LaYSiN2O2 (space group P3m1, trigonal) / GGA-PBEsol / ΔEf -1.96 eV atom⁻¹
HfRh (space group P4/mmm, tetragonal), same cell size and shape as TiRh / r²SCAN / Debye temperature (elastic) 286.9 K; vs lab value: unstrained HfRh (phase not stated): Debye temperature = 270 K (calorimetric, annealed 3 h at 1600 °C, low-temperature specific heat)
VPt3 (space group P63/mmc, hexagonal), antiferromagnetic order between adjacent (0001) planes / r²SCAN / a-axis length 5.497 Å / cell length c 4.508 Å / mass per unit volume 17.91 g/cm^3 / average distance from each atom to its closest neighbor 2.716 Å
Pd6AuCu2Sn3 (space group Pmmm, orthorhombic), -0.75% equibiaxial strain in (010) / GGA-PBEsol / calculated band gap Eg 0.00 eV
SrMgAg5 (space group I-4m2, tetragonal), -1% equibiaxial strain in (001) / r2SCAN+SOC / density of states within about 0.2 eV of the Fermi energy 0.375 states/eV per atom
Sr4Cu6AlGa (space group Fmm2) / HSE / density of states within about 0.4 eV of the Fermi energy 0.467 states/eV per atom
LaAgSbF (space group P4/nmm, tetragonal), uniaxial strain ∥ [001]: -3%, transverse dimensions constant / HSE (remark: doubtful: the gap is so narrow that the bands may be crossed or inverted) / calculated band gap Eg 0.12 eV
Zr4AsP3 (space group Pm-3m) / GGA-PBEsol (remark: doubtful) / density of states within about 0.2 eV of the Fermi energy 0.428 states/eV per atom
HfAgZn6 (space group P4/mmm, tetragonal) / PET-MAD-S 1.6 (machine-learned potential) / G_VRH 37.94 GPa / E_VRH 100.5 GPa / C11 150.4 GPa / C12 56.80 GPa / C13 83.10 GPa / C33 113.8 GPa
MgZn2HgSe4 (space group I-4) / HSE / calculated band gap Eg 1.87 eV
Ni3In4Sn (space group P4mm, tetragonal), uniaxial strain ∥ [110]: +2.25%, transverse dimensions constant / r²SCAN / average distance from each atom to its closest neighbor 2.759 Å / shortest center-to-vertex distance in the Sn coordination polyhedron 2.723 Å / longest Sn–X distance (X = first-shell neighbor) 2.763 Å
SiP2O6F2 (space group P-3, trigonal) / LDA / average electron effective mass 0.98 m₀
Cr4Al (space group I4/m, tetragonal) / PET-OMat-S (machine-learned potential) / bulk modulus K 190 GPa
Ge6SSe4Te (space group Cm, monoclinic) / PET-OMAD-S (machine-learned potential) / G_VRH 26.24 GPa / E_VRH 65.34 GPa / VRH Poisson's ratio 0.245 / isotropic aggregate VP 3.718 km s⁻¹ / polycrystalline shear wave velocity 2.160 km s⁻¹ / Debye temperature (elastic) 253.0 K
LuZnSn2 (space group P4/nmm, tetragonal) / r²SCAN / mean atomic volume 22.2 Å3/atom
Ag2HgSiSeTe3 (space group Cm) / PET-MAD-S 1.6+D3(BJ) (machine-learned potential) / G_VRH 12.06 GPa / E_VRH 32.70 GPa / VRH Poisson's ratio 0.356 / isotropic aggregate VP 2.904 km s⁻¹ / polycrystalline shear wave velocity 1.373 km s⁻¹ / Debye temperature (elastic) 149.0 K
Si5Ge6C (space group Pm, monoclinic), pressurized to 3 GPa / GFN1-xTB (tight binding) / mean atomic volume 20.6 Å3/atom
In2Ga3Al3P8 (space group P3m1, trigonal) / PET-OMat-S (machine-learned potential) / C44 35.13 GPa / VRH Poisson's ratio 0.258 / empirically predicted hardness HV 6.257 GPa / isotropic aggregate VP 5.953 km s⁻¹ / polycrystalline shear wave velocity 3.398 km s⁻¹ / Debye temperature (elastic) 400.0 K
NiAuSn (space group F-43m, cubic) / SevenNet-0 (machine-learned potential) / mean atomic volume 19.9 Å3/atom
SmCoGe (space group P4/nmm, tetragonal), same cell size and shape as SmCoSi / mBEEF / density of states within about 0.2 eV of the Fermi energy 1.736 states/eV per atom / degree of spin polarisation around EF 72.18 % / largest on-site spin moment 5.644 μB
Nb4Ge2BC (space group P312, trigonal) / MACE-MPA-0 (machine-learned potential) (remark: without LO-TO splitting) / highest phonon wavenumber at q = 0 (without LO–TO splitting) 626 1/cm
HfNbCGe (space group P-3m1, trigonal), +1.2% equibiaxial strain in (11-20) / r²SCAN / a-axis length 3.290 Å / cell length c 13.16 Å / mass per unit volume 9.690 g/cm^3 / average distance from each atom to its closest neighbor 2.370 Å / shortest center-to-vertex distance in the Ge coordination polyhedron 2.771 Å / longest Ge–X distance (X = first-shell neighbor) 2.849 Å
oP10-iron tetraboride, +2% axial strain in the [010] direction / MACE-MPA-0 (machine-learned potential) / strain energy Es 5.189 meV atom⁻¹ / uniaxial stress σ (positive in tension) 11.60 GPa
InGaS3 (space group P63/mmc) / GGA-PBEsol / mean atomic volume 20.9 Å3/atom